DFT results

With HSE06 on r2SCAN geometries, we obtain for an O atom (bonded to 2 In and 2 Zn; 3.40 Å from the defect) at an O vacancy (charge 0; the missing O was bonded to 2 In and 1 Zn; nearest metals Zn at 1.7 Å, In at 1.8 Å, In at 2.3 Å, Ga at 3.2 Å and Ga at 3.2 Å) in amorphous InGaZnO4 (cooled at 270 K/ps) (remark: such values missed their lab check; a learned potential made the glass) a C_Q (e²qQ/h) of ¹⁷O of 2.85 MHz.